Calculated properties

HSE12s predicts that the (101̄0) face of ScPt₃Al₂ in P6₃/mmc (slab thickness = 7.4 Å) (remark: doubtful: it includes the strain energy of another functional's geometry) has a surface energy σ of 2.08 J m⁻².

r2SCAN+SOC predicts that a Ga atom occupying an Al lattice site in Rh₂CuAl in P4/mmm (1 in every 8 substituted) has an electronic density of states near the Fermi level (within about 0.4 eV) of 0.811 states/eV per atom.

PET-OMat-S (machine-learned potential) gives the (010) face of La₂YIn₃Te₆ in C2/m (slab thickness = 6.7 Å) a surface energy σ of 0.47 J m⁻².

optB88-vdW gives a K atom occupying a Sr lattice site in SrAgSi in P6₃/mmc (1 in every 8 substituted) an electronic density of states near the Fermi level (within about 0.4 eV) of 0.716 states/eV per atom.

HSE06+BSE predicts that Cs₂AlH₃F₂ in Amm2 has an electron–hole binding energy of the lowest direct excitonic state of 1.180 eV, a photon energy of the first optically allowed exciton resonance of 2.905 eV and a refractive index at 589 nm including excitonic effects of 1.759.

DFT (PBEsol) gives the (001) face of VW₂Si₆ in C222 (slab thickness = 6.4 Å) a surface energy σ of 2.41 J m⁻².

HSE12s predicts that the (010) face of CsNa₂F₃ in Immm (slab thickness = 6.9 Å) has a calculated Eg^dir of 6.882 eV.

DSH gives a neutral Br vacancy in HfBr₂I₂ in P2/c (supercell of 30 atoms) (remark: doubtful) a calculated largest energy gap near the Fermi level of 2.269 eV.

TM gives Ga substituting for Al (site 2 of 3) in InAl3N2P2 in P3m1 (1 in 12) a substitution energy E_sub of 0.98 eV.

hybrid DFT (HSE06) gives neutral Li in an interstitial position in NaIn₂GaF₆ in Fm3̄m (supercell size: 40 atoms, reference: pure elements) (remark: doubtful: it includes the strain energy of another functional's geometry) an E_f of 0.79 eV.

DFT (PBEsol) predicts that the (001) face of ordered In₀.₅GaAl₀.₅S₃ in C2/c (slab thickness = 12.4 Å) has a surface energy σ of 0.47 J m⁻².

DFT (PBEsol) predicts that the (10-10) surface of LaIr in P63/mmc (11.5 Å film) has an electronic density of states near the Fermi level (within about 0.2 eV) of 0.526 states/eV per atom.